Crystal & Symmetry & Case & Method & Remark & Result \\
\hline
Ge(100)-(2×1), with one H on each dimer atom & - & etch step H(g) → H (on the site's neighbour Ge), with the surface's Ge-Ge parted (the first reaction of H• near the Ge-Ge back bond of (*Ge)2GeH2; once the site has reacted with 1 H2), 1.28 nm² cell & r2SCAN+rVV10 & not checked against measurements & reaction energy (from the separated reactants to the product) -0.89 eV \\
MoSi₂ & I4/mmm & chemical (antisite) disorder, long-range order parameter S = 0.90 (S = 1 fully ordered, S = 0 fully random), ferromagnetic starting moments & DFT (PBEsol) & relaxed without spin & density 6.25 g/cm³; volume change from the perfect crystal with as many sites (uncertain by 0.5 points or more) 1.5 % \\
restructured amorphous Al₂O₃ surface bearing OH groups following uptake of 5.4 HF per nm² & - & reaction HF(g) → HF(surface, split or whole), A = 1.11 nm² per surface cell & RPBE//r2SCAN+rVV10 & not checked against measurements; a rebuilt layer, which a real surface needn't reach; one patch of a glass that a learned potential made & mean reaction energy (from 3.6 per nm² up to this coverage) -0.13 eV \\
gas-phase NiCl₂ + CH₃CH(CH₃)OH ⟶ Ni(CH₃CH(CH₃)O)Cl + HCl & - & - & collision-limit rate theory on PW6B95-D3(BJ)//ωB97X-D3(BJ) & the same calculation in ωB97M-V missed its lab check on rates; no saddle was found, and the real rate may be far lower & log10 of an upper bound on the rate constant in cm³ molecule⁻¹ s⁻¹ (100 °C, high-pressure limit) -16.3; log10 of an upper bound on the rate constant in cm³ molecule⁻¹ s⁻¹ (200 °C, high-pressure limit) -14.8; log10 of an upper bound on the rate constant in cm³ molecule⁻¹ s⁻¹ (300 °C, high-pressure limit) -13.9; log10 of an upper bound on the rate constant in cm³ molecule⁻¹ s⁻¹ (400 °C, high-pressure limit) -13.2 \\
c-Si & - & Te–Zn defect pair (Te_Si–Zn_Si), charge +1, spin 1/2, about Cs symmetry, nucleus: Si with 4 Si at 2.36 to 2.37 Å, 2.36 Å from the atom with the most spin, mean of 2 alike & hybrid DFT (HSE06) & probably depends on the cell's size; the isotropic part lacks core polarization & principal ²⁹Si hyperfine value (smallest in size) 1.07 MHz; principal ²⁹Si hyperfine value (middle in size) 1.91 MHz; principal ²⁹Si hyperfine value (largest in size) -13.3 MHz \\
wurtzite AlN & P63mc & Sc on Al's site next to a vacancy of N, charge -1, spin 1, about Cs symmetry, nucleus: N with 4 Al at 1.87 to 1.93 Å, 3.56 Å from the atom with the most spin, mean of 4 alike & DD-PBE0 on HSE06 geometries & - & isotropic ¹⁴N hyperfine coupling a 11.3 MHz; axial ¹⁴N hyperfine coupling b (A∥ = a + 2b) 1.20 MHz; quadrupole coupling eQVzz/h of ¹⁴N -0.16 MHz; net spin on the atom (in its Voronoi cell) 0.056 electrons \\
polar o-HfO₂ with 6.25% of the cations replaced by Y and 1.56% of the O sites left vacant as compensation & - & -3% biaxially strained (001) film, disorder represented by a single Hf₃₀Y₂O₆₃ SQS, concerted polarization flip, polar and spacer layers exchanging roles & DFT-LDA & not checked against measurements & switching barrier 60.2 meV per formula unit; energy of the reversed state relative to the start, with the dopants left in place 26.4 meV per formula unit; spontaneous polarization (half the charge switched along c) 58.5 μC/cm² \\
reaction Zr(CH3)2(Cp)* → Zr(CH3)2* + (Cp)* on Al-terminated D023-ZrAl3(110) & - & - & harmonic transition-state theory on RPBE//rev-vdW-DF2 & a much lower path may exist; DFT didn't follow the whole path & log10 of the forward rate constant in s⁻¹ (200 °C) -4.6; log10 of the forward rate constant in s⁻¹ (300 °C) -1.4; log10 of the forward rate constant in s⁻¹ (400 °C) 0.9; log10 of the backward rate constant in s⁻¹ (300 °C, per site at unit coverages) 2.2 \\
InGaZnO4 & P2/m & W on In's site next to a vacancy of Ga, Ga and Zn ordered in rows, charge -1, spin 1/2, on the In site with 6 O at a mean 2.19 Å, about C1 symmetry, nucleus: Ga with 5 O at 1.79 to 2.14 Å, 3.62 Å from the atom with the most spin & hybrid DFT (HSE06) & sensitive to the k-mesh; the isotropic part lacks core polarization & principal ⁶⁹Ga hyperfine value (smallest in size) 22.4 MHz; principal ⁶⁹Ga hyperfine value (middle in size) 22.6 MHz; principal ⁶⁹Ga hyperfine value (largest in size) 27.3 MHz \\
InP & F-43m & Si on P's site at the P core of the 90° Shockley partial, Burgers vector 1/6⟨112⟩, line along ⟨110⟩, glide plane (111), core structure: glide set, with the double-period reconstruction, one defect per 16.7 Å of line & DFT (r2SCAN) & this method missed its lab check in Si; includes the potential of a charged line, which depends on the cell & binding energy to the dislocation (positive if they attract, Fermi level 0.49 eV above the valence band) 1.08 eV; binding energy to the dislocation (positive if they attract, Fermi level 1.03 eV above the valence band) 1.08 eV \\
polar orthorhombic (Pca21) Hf0.5Zr0.5O2 with Ce on 12.5% of the cation sites & - & (111) film at +2% biaxial strain, one quasi-random Hf14Zr14Ce4O64 cell, uniform polarization reversal with the polar and spacer layers swapping roles & HSE06 on r2SCAN+rVV10 geometries & not checked against measurements; the band's highest image may be no saddle; may be too low, as this method's own top may lie elsewhere; another path to the same state is lower & switching barrier 28.2 meV per formula unit \\
wurtzite GaN & P63mc & Sr on Ga's site, charge 0, spin 1/2, about Cs symmetry, nucleus: Ga with 4 N at 1.93 to 1.95 Å, 4.61 Å from the atom with the most spin, mean of 2 alike & DD-PBE0 on HSE06 geometries & rough, as it's sensitive to the k-mesh; the isotropic part lacks core polarization & isotropic ⁶⁹Ga hyperfine coupling a -3.63 MHz; axial ⁶⁹Ga hyperfine coupling b (A∥ = a + 2b) 3.33 MHz \\
an extra Co atom in amorphous SiO2 of ordinary density, built by bond switching & - & charge +2, Fermi level at mid-gap, mean over cells' lowest sites & DFT (r2SCAN) & not checked against measurements; the glass is a bond-switching model & solution energy (against bulk Co) 3.90 eV; solution energy (against a free Co atom) -0.73 eV \\
HfO₂(1̄11) (monoclinic, hydroxylated, terminal OH 2.3/nm², bridging OH 2.3/nm²) & - & band of the antisymmetric Hf-O stretch of O bonded to three Hf and Si (mixed with the skeletal bend at Si bonded to three Cl and two O; one mode per cell) at the reacting site after the step O-H* + SiCl4 → O-SiCl3* + HCl, A_cell = 1.3 nm² & r2SCAN+rVV10 & the product may have lower forms; less sure, as it couples to atoms that were held & share of the named motion in the band 42 % \\
gaseous PH2(NHtBu) & - & name: (tert-butylamino)phosphine & binary-encounter-Bethe (BEB) theory on Hartree-Fock orbitals with an ωB97M-V threshold & not checked against measurements & total electron-impact ionization cross section at 10 eV 0.207 Å² \\
bulk solid phase of CuO & P21/c & etch reaction CuO(s) + 2 HCl(g) + TMEDA(g) → CuCl2(TMEDA)(g) + H2O(g) (TMEDA = tetramethylethylenediamine) & RPBE//r2SCAN+rVV10 & only r2SCAN+rVV10 has a lab check's verdict; r2SCAN+rVV10 distorts this crystal's cell & overall reaction energy per atom removed -1.44 eV \\
β-Ga2O3 & C2/m & S on O's site next to Zn on Ga's site, charge -1, on the O site with 3 Ga at 1.84 to 1.94 Å and the Ga site with 4 O at 1.84 to 1.87 Å & DFT (r2SCAN) & such values missed their lab check & initial-state O 1s binding-energy shift from the perfect crystal (mean over 2 atoms 2.4 Å from the defect's centre, the lower in value of 2 sorts there) -0.91 eV; initial-state O 1s binding-energy shift from the perfect crystal (one atom 2.4 Å from the defect's centre, the higher in value of 2 sorts there) -0.74 eV; initial-state O 1s binding-energy shift from the perfect crystal (mean over 2 atoms 3.0 Å from the defect's centre) -0.47 eV; initial-state O 1s binding-energy shift from the perfect crystal (mean over 2 atoms 3.8 Å from the defect's centre, the lower in value of 2 sorts there) -0.45 eV; initial-state O 1s binding-energy shift from the perfect crystal (one atom 3.8 Å from the defect's centre, the higher in value of 2 sorts there) -0.33 eV; initial-state O 1s binding-energy shift from the perfect crystal (one atom 4.4 Å from the defect's centre) -0.45 eV \\
amorphous In-Ga-Zn-O (In:Ga:Zn = 2:1:3) & - & O atom (bonded to 3 In and 1 Zn; 3.89 Å from the defect) at interstitial H (charge -1; as a hydroxyl; nearest metals Zn at 2.2 Å, In at 2.4 Å, In at 2.6 Å, Zn at 2.7 Å and Zn at 2.8 Å) & HSE06 on r2SCAN geometries & such values missed their lab check; a learned potential made the glass; it may ionize in a larger cell; metals trap two of the electrons, and in HSE06 such forms are almost never as stable as charge +1 & quadrupole coupling C_Q of ¹⁷O 2.38 MHz \\
fluorinated (1̄11)-oriented slab of monoclinic HfO₂ with 18.3 × 10¹⁴ fluorine atoms per cm² & - & reaction HfH* + F* + H2(g) → HfH2* + HF(g) at a top Hf atom (originally bonded to 6 F; already out on the surface, 6.3 Å from its lattice site), rebuilt surface structure, A_cell = 1.31 nm² & ωB97M-V//r2SCAN+rVV10 & not checked against measurements; includes a rearrangement of the surface; the surface has many rebuilt forms, and lower ones may exist; the surface is metastable, as it has a lower form & reaction energy of the ligand's uptake 1.90 eV \\
CCHC* dissociation into CHC* and C* on Ir(211) with 5.5 preadsorbed O atoms per nm² & - & lateral cell area: 1.09 nm² & harmonic transition-state theory on r2SCAN+rVV10//rev-vdW-DF2 & the same calculation in rev-vdW-DF2 missed its lab check on clean surfaces' barriers & log10 of the forward rate constant in s⁻¹ (200 °C) -1.9; log10 of the forward rate constant in s⁻¹ (300 °C) 0.7; log10 of the forward rate constant in s⁻¹ (400 °C) 2.5; log10 of the backward rate constant in s⁻¹ (300 °C, per site at unit coverages) -5.7 \\
isolated Ni adatom on strained Cu(100) (in-plane εxx = εyy = −1.5%) & - & - & transition-state theory on r2SCAN+rVV10 & not checked against measurements & rate per path of hopping in the easiest direction (25 °C) 94 s⁻¹; rate per path of hopping in the easiest direction (100 °C) 13000 s⁻¹; rate per path of hopping in the easiest direction (250 °C) 3.4e+06 s⁻¹; rate per path of hopping in the easiest direction (400 °C) 7.4e+07 s⁻¹ \\
ordered Ge₀.₂₅Si₀.₇₅ & P4̄m2 & Mg on the Si site, ordered alloy, host site 2g (neighbors: 2 × Si, 2 × Ge, ⟨d⟩ = 2.38 Å) & r2SCAN with HSE06 band edges & a charge may not be stable; this method missed its lab check & transition level above valence band (-1/-2) 0.73 eV; transition level below conduction band (-1/-2) 0.19 eV \\
amorphous In-Ga-Zn-O (In:Ga:Zn = 5:1:6) & - & O atom (bonded to 1 In and 3 Zn; 2.59 Å from the defect) at an O vacancy with one H 3.3 Å away (charge -1; as H on metal; the missing O was bonded to 2 In and 2 Zn; the metals nearest to the vacant site are In at 1.6 Å, Zn at 1.8 Å, Zn at 2.0 Å, Zn at 2.3 Å and Zn at 3.6 Å) & DFT (r2SCAN) & such values missed their lab check; a learned potential made the glass; it may ionize in a larger cell; metals trap two of the electrons, and in HSE06 such forms are almost never as stable as charge +1 & quadrupole coupling C_Q of ¹⁷O 2.42 MHz; field-gradient asymmetry η 0.40 \\
amorphous SiO2 on amorphous InGaZnO4 (model 2) & - & Ga atom (bonded to 3 O at 1.78 to 1.83 Å and 1 Cl at 2.26 Å; bonded to the added Cl; 6.3 Å into the amorphous InGaZnO4 from the interface) at an O vacancy with added Cl (charge +1; 6.4 Å into the amorphous InGaZnO4 from the interface) in a stack & HSE06 ΔSCF & atoms' shifts narrowly missed their lab check; one small model of the interface; includes a wider rearrangement of the stack & core-level Ga 2p binding-energy shift (relative to the same atom without the defect) 0.29 eV \\
IrSi & Pnma & Br migration by the interstitial mechanism, at rest Br takes a site of Si and pushes that atom out, at the highest saddle for diffusion in three dimensions, Br next to 4 Si and 2 Ir, host Si displaced off the lattice sites & DFT (r2SCAN) & - & vibrational energy ħω of Br in the fixed host (lower of two modes across the path) 20 meV; vibrational energy ħω of Br in the fixed host (higher of two modes across the path) 30 meV \\
α-cristobalite SiO2(101) with 4.9 single silanols per nm² & - & band of the bend of OH bonded to Hf and Si (one mode per cell) at the reacting site after the step O-SiMe3* + HfCl4 → O-HfCl3* + SiMe3Cl (earlier: SiMe3(NMe2) binds at O-H and loses NMe2 as HNMe2), 1.6 nm² cell & DFT (PBEsol) & not checked against measurements; the product may have lower forms; rough, from few k-points & infrared intensity (per cell, summed over both in-plane directions) 120 km/mol \\
an O vacancy with added 2 H near the interface of amorphous ZrO2 on amorphous SiO2 & - & 1.2 Å into the amorphous ZrO2 from interface 1 & hybrid DFT (HSE06) & one site in one model; the defect moves or rebonds away from this site; a lower structure may be missing; the passivant doesn't stay bonded at the defect; a nearby site is lower; a lower state of another sort isn't counted; not checked against measurements & passivation reaction energy (negative if exothermic) exchanging atoms with H2 molecules (Fermi level at mid-gap of amorphous ZrO2) -0.41 eV \\
β-Si3N4 & P63/m & vanadium (V, which isn't a vacancy) on Si's site, charge -2, spin 3/2, about Cs symmetry, nucleus: Si with 4 N at 1.63 to 1.76 Å, 2.95 Å from the atom with the most spin, mean of 2 alike & PBEsol on HSE06 geometries & the isotropic part lacks core polarization & isotropic ²⁹Si hyperfine coupling a -11.9 MHz; axial ²⁹Si hyperfine coupling b (A∥ = a + 2b) 0.78 MHz \\
non-crystalline Ga-Zn oxide of metal composition Ga:Zn = 5:1 & - & O atom (bonded to 3 Ga; 2.58 Å from the defect) at an O vacancy (charge +2; the missing O was bonded to 3 Ga; nearest metals Ga at 1.9 Å, Ga at 2.2 Å, Ga at 2.3 Å, Ga at 3.0 Å and Ga at 3.5 Å) & DFT (r2SCAN) & not checked against measurements; a learned potential made the glass; without the cell's charged background, about 0.2 eV higher per unit of positive charge; with the core hole its sign may differ & initial-state O 1s binding-energy shift (relative to its element's mean in the defect-free film) 0.02 eV; initial-state O 1s binding-energy shift (relative to the same atom without the defect) 0.01 eV \\
the aqueous cleavage of the Sn-O bond of Sn(OH)3-OIn(OH)2(H2O) (a cluster model of an oxide of In, Ga, Zn or Sn, such as IGZO or ITO) by OH⁻ & - & 3 further explicit waters, etchant at 1 mol/L, hydrolysis & B3LYP-D4/C-PCM & this method missed its lab check; the metal has fewer neighbors than in many solids, so may react far more easily than its film; the metal may hold too few waters; ωB97M-V's barriers on metals are below measured ones; forms with a further bridge, which can be much lower, were left out & Gibbs energy rise at 25 °C (between the two points that set ωB97M-V's barrier) 44.8 kJ/mol \\
gas-phase dissociative electron attachment e⁻ + In(OH)(Me-amd)2 → In(OH)(Me-amd)⁻ + Me-amd & - & Me-amd: N,N'-dimethylacetamidinato & ωB97M-V//ωB97X-D3(BJ) & not checked against measurements & thermochemical threshold energy at 0 K 1.53 eV \\
Al₇BN₈ & Cm & Gd on the Al site, ordered alloy, Wyckoff position 4b, coordinated by 4 N at an average distance of 1.90 Å & DD-RSH-CAM & this charge state isn't settled & distance from the Gd atom to its nearest neighbour, N (charge +4) 2.15 Å; displacement of the Gd atom from the lattice site (charge +4) 0.97 Å; distance from the Gd atom to its nearest neighbour, N (charge +3) 2.15 Å; displacement of the Gd atom from the lattice site (charge +3) 0.92 Å \\